Calculated properties

crystal & space group & case & method & remark & surface energy per unit area [J/m²] \\
\hline
(11-20)-oriented AlScN$_2$ surface & R3m, rhombohedral & t$_{film}$ = 9.7 Å & DFT-LDA & - & 1.68 \\
cassiterite (SnO$_2$) & - & (001) surface, t$_{film}$ = 4.8 Å & DFT (PBEsol) & - & 2.15 \\
(100)-oriented Al$_4$ZnPd surface & I422, tetragonal & t$_{film}$ = 6.2 Å & r2SCAN meta-GGA & doubtful: it includes the strain energy of another functional's geometry & 1.12 \\
(100)-oriented CoMnF$_4$ surface & Cmmm, orthorhombic & t$_{film}$ = 6.7 Å & r2SCAN meta-GGA & not the ground state; doubtful: it includes the strain energy of another functional's geometry & 0.64 \\
(100)-oriented Bi$_2$Li$_2$Se$_3$S surface & Imm2, orthorhombic & t$_{film}$ = 14.0 Å & DFT (PBE) & doubtful: it includes the strain energy of another functional's geometry & 0.22 \\
(11-20)-oriented α-BeO surface & - & t$_{film}$ = 10.8 Å & Tersoff (force field) & - & 0.87 \\
(001)-oriented rock-salt BiLu surface & - & t$_{film}$ = 12.3 Å & optB86b-vdW & doubtful: it includes the strain energy of another functional's geometry & 0.66 \\
(010)-oriented YCN surface & C2/m, monoclinic & t$_{film}$ = 7.4 Å & SevenNet-l3i5 (machine-learned potential) & - & 1.00 \\
(110)-oriented NbTaC$_2$ surface & P4/mmm, tetragonal & t$_{film}$ = 8.9 Å & DFT (PBEsol) & - & 1.78 \\
(001)-oriented RuFe surface & Fd-3m, cubic & t$_{film}$ = 7.3 Å & optB88-vdW & not the ground state & 2.88 \\
Li5Bi & R32 & (10-10) surface, 9.1 Å film & DFT (PBEsol) & doubtful: it includes the strain energy of another functional's geometry & 0.51 \\
NiSi2 & Fm-3m & (111) surface, 6.2 Å film & DFT (PBE) & doubtful: it includes the strain energy of another functional's geometry & 1.15 \\
(111)-oriented L12 FeNi$_3$ surface & - & t$_{film}$ = 8.2 Å & DFT-LDA & doubtful: it includes the strain energy of another functional's geometry & 2.56 \\
(111)-oriented antifluorite Rh$_2$P surface & - & t$_{film}$ = 19.0 Å & PET-OMAD-S (machine-learned potential) & - & 1.94 \\
Sr3As4 & Fdd2 & (010) surface, 4.4 Å film & PBE+D3(BJ) & doubtful: it includes the strain energy of another functional's geometry & 0.69 \\
(001)-oriented rock-salt HfN surface & - & t$_{film}$ = 6.8 Å & DFT (PBEsol) & doubtful: it includes the strain energy of another functional's geometry & 1.75 \\